Computed values

Formula & Space group & System & Functional & Remark & EA [eV] & expt. \\
\hline
BiSbSe2Te & P2/m & sheet, 2 layers & PBE+D3(BJ) & - & 4.73 & - \\
hexagonal CdTe & P6$_{3}$mc & (10$\bar{1}$0) face, 11.8 Å thick film & PBE & - & 3.84 & CdTe (cubic, F-43m): electron affinity = 4.28 eV \\
1T-SnSe$_{2}$ & P$\bar{3}$m1 & nanosheet, thickness 1 layer & r²SCAN+rVV10 & - & 5.27 & SnSe2 (P-3m1): electron affinity = 5.18 eV (n-type) \\
AlInPAs & R3m & (11$\bar{2}$0) face, 6.1 Å thick film & LDA & - & 5.06 & - \\
Cd2SSe & R-3m & (11-20) surface, 4.0 Å film & PBE & - & 4.30 & - \\
BN & P$\bar{6}$m2 & nanosheet, number of layers: 3 & LDA & - & 1.76 & BN (cubic, F-43m): electron affinity = -0.3 eV \\
AgBP2S6 & C2 & sheet, 3 layers & rVV10 & - & 4.69 & - \\
ordered Ge$_{0.25}$Si$_{0.75}$ & Pmn2$_{1}$ & (110) face, 10.4 Å layer with hydrogen surface passivation & PBE & - & 3.58 & - \\
rhombohedral Bi2Se3 & R-3m & sheet, 3 layers & PBEsol+D3(BJ) & - & 5.14 & - \\
chalcopyrite CdSnAs2 & I-42d & (110) surface, 4.3 Å film & HSE06+D3(BJ) & - & 3.97 & CdSnAs2 (I-42d): electron affinity = 4.9 eV \\
WSeTe & R3m & nanosheet, number of layers: 2 & r²SCAN+rVV10 & doubtful & 4.68 & - \\
Al$_{2}$Si$_{2}$O$_{7}$ & - & (001) surface slab, ~9 Å thick, indexed on the ordered crystal's axes, outermost Al replaced by Ga & HSE06 & - & 2.18 & - \\
Cd$_{2}$PCl & P3m1 & (11$\bar{2}$0) face, 4.3 Å thick film & PBE & - & 3.46 & - \\
Al$_{2}$GaAs$_{2}$P & Cm & (010) face, 6.0 Å thick film & AM05 & - & 4.95 & - \\
AlGa$_{2}$As$_{2}$Sb & I$\bar{4}$m2 & (100) face, 6.3 Å thick film & PBE+D3(BJ) & - & 4.72 & - \\
ordered MoSe$_{1.75}$S$_{0.25}$ & R3m & nanosheet, number of layers: 2 & PBE+D3(BJ) & doubtful & 3.84 & - \\
ZnO & P4$_{2}$/mnm & (110) face, 9.8 Å thick film & r2SCAN & - & 4.47 & ZnO (P63mc): electron affinity = 4.5 eV \\
In$_{3}$As$_{2}$Sb & P3m1 & (11$\bar{2}$0) face, 8.8 Å thick film & PBE+D3 & - & 3.86 & - \\
ordered Ge$_{0.5}$Si$_{0.5}$O$_{2}$ & C222$_{1}$ & (110) face, 5.1 Å thick film & PW91 & - & 4.27 & - \\
ordered Mg$_{0.75}$Zn$_{0.25}$O & I4/mmm & (100) face, 4.3 Å thick film & LDA & - & 2.68 & - \\
baddeleyite (ZrO$_{2}$) & - & (001) face, 10.3 Å thick film & HSE06@PBE & - & 2.79 & ZrO2 (phase not stated): electron affinity = 2.07 eV \\
Hf$_{3}$SeS$_{5}$ & - & nanosheet & optB86b-vdW & - & 5.88 & - \\
Sn4S5Se3 & Pm & sheet, 2 layers & PBE+D3(BJ) & doubtful & 5.20 & - \\
FeBr3 & R-3 & sheet, 1 layer & PBE & - & 6.23 & - \\